Calculated properties

| Formula | Symmetry | Method | Result |
|---|---|---|---|
| As2 O6 Rb2 Sr1 | C2/m | r²SCAN | first-neighbor distance r(As–O) 1.68 Å; first-neighbor distance r(Sr–O) 2.48 Å; first-neighbor distance r(Rb–O) 2.99 Å |
| MoFeNi2 | I4/mmm | r²SCAN | first-neighbor distance r(Mo–Fe) 2.56 Å; Ni–Ni nearest-neighbor distance 2.56 Å |
| K2Fe(PO4)2 | P-3 | r²SCAN+U | first-neighbor distance r(P–O) 1.53 Å; first-neighbor distance r(Fe–O) 1.98 Å; first-neighbor distance r(K–O) 2.67 Å |
| Ba1 Ca1 N1 | P3m1 | r²SCAN+rVV10 | first-neighbor distance r(Ca–N) 2.49 Å; first-neighbor distance r(Ba–N) 2.66 Å |
| Cu3 Gd1 Mn4 O12 | Im3̄ | r²SCAN+U | first-neighbor distance r(Mn–O) 1.92 Å; first-neighbor distance r(Cu–O) 1.95 Å; first-neighbor distance r(Gd–O) 2.53 Å |
| C40H24N6O8Zn2 | P-1 | r²SCAN+rVV10 | first-neighbor distance r(H–C) 1.08 Å; first-neighbor distance r(C–O) 1.24 Å; first-neighbor distance r(N–C) 1.33 Å; C–C nearest-neighbor distance 1.38 Å; first-neighbor distance r(Zn–O) 1.96 Å |
| O6 Pb2 Ra1 Sr1 | Pmc2₁ | r²SCAN | first-neighbor distance r(Pb–O) 2.15 Å; first-neighbor distance r(Sr–O) 2.56 Å; first-neighbor distance r(Ra–O) 2.71 Å |
| Co1 Nb4 Ru5 | C2/m | r²SCAN | first-neighbor distance r(Nb–Ru) 2.57 Å; first-neighbor distance r(Nb–Co) 2.64 Å; first-neighbor distance r(Co–Ru) 2.66 Å |
| Au2 N1 Nb3 | P4₁32 | r²SCAN | first-neighbor distance r(Nb–N) 2.22 Å; Au–Au nearest-neighbor distance 2.66 Å |
| C19H8AuCl10Tl | P-1 | r²SCAN+rVV10 | first-neighbor distance r(C–H) 1.08 Å; C–C nearest-neighbor distance 1.39 Å; first-neighbor distance r(C–Cl) 1.72 Å; first-neighbor distance r(Au–C) 2.05 Å; first-neighbor distance r(Tl–Au) 2.91 Å |
| Al1 F6 Sr1 | Fm3̄m | r²SCAN | first-neighbor distance r(Al–F) 1.79 Å; first-neighbor distance r(Sr–F) 2.41 Å |
| Ag2 In4 Sc3 | C2/m | r²SCAN | first-neighbor distance r(Ag–In) 2.71 Å; first-neighbor distance r(Sc–Ag) 3.15 Å; first-neighbor distance r(Sc–In) 3.16 Å |
| Tl2CeU3O12 | R-3m | r²SCAN | first-neighbor distance r(U–O) 2.00 Å; first-neighbor distance r(Ce–O) 2.25 Å; first-neighbor distance r(Tl–O) 2.96 Å |
| Co1 Rh1 Zn1 Zr1 | F4̄3m | r²SCAN | first-neighbor distance r(Co–Zn) 2.67 Å; first-neighbor distance r(Zr–Co) 2.67 Å; first-neighbor distance r(Zr–Rh) 2.67 Å |
| AcBeAlO4 | I-4 | r²SCAN | first-neighbor distance r(Be–O) 1.63 Å; first-neighbor distance r(Al–O) 1.75 Å; first-neighbor distance r(Ac–O) 2.50 Å |
| lanthanum pentaphosphide | P2₁/m | r²SCAN | P–P nearest-neighbor distance 2.16 Å; first-neighbor distance r(La–P) 3.08 Å |
| LiCdMoF6 | P-31c | r²SCAN+U | first-neighbor distance r(Li–F) 2.02 Å; first-neighbor distance r(Mo–F) 2.07 Å; first-neighbor distance r(Cd–F) 2.24 Å |
| Ba1 Np1 Rb2 Te4 | P2/m | r²SCAN+rVV10 | first-neighbor distance r(Np–Te) 3.04 Å; first-neighbor distance r(Ba–Te) 3.42 Å; first-neighbor distance r(Rb–Te) 3.56 Å |
| Br3 Li1 Pu1 | P2₁/m | r²SCAN+rVV10 | first-neighbor distance r(Li–Br) 2.47 Å; first-neighbor distance r(Pu–Br) 2.95 Å |
| Mg1 Rb2 S4 Ti1 | I4̄ | r²SCAN+rVV10 | first-neighbor distance r(Ti–S) 2.27 Å; first-neighbor distance r(Mg–S) 2.43 Å; first-neighbor distance r(Rb–S) 3.23 Å |
| C₃H₁₂Li₂N₆O₇S | C2/c | r²SCAN+rVV10 | first-neighbor distance r(N–H) 1.01 Å; first-neighbor distance r(C–O) 1.25 Å; first-neighbor distance r(O–S) 1.48 Å; first-neighbor distance r(Li–O) 1.88 Å |
| B3 Ir1 W3 | Cmcm | r²SCAN | B–B nearest-neighbor distance 1.84 Å; first-neighbor distance r(Ir–B) 2.18 Å; first-neighbor distance r(W–B) 2.30 Å |
| Ca2MgSn2 | P4/mbm | r²SCAN | Sn–Sn nearest-neighbor distance 2.92 Å; first-neighbor distance r(Mg–Sn) 3.01 Å; first-neighbor distance r(Ca–Sn) 3.23 Å |
| Al7 Ba3 Cu2 | R3̄m | r²SCAN | first-neighbor distance r(Cu–Al) 2.55 Å; Al–Al nearest-neighbor distance 2.96 Å; first-neighbor distance r(Ba–Cu) 3.43 Å; first-neighbor distance r(Ba–Al) 3.48 Å |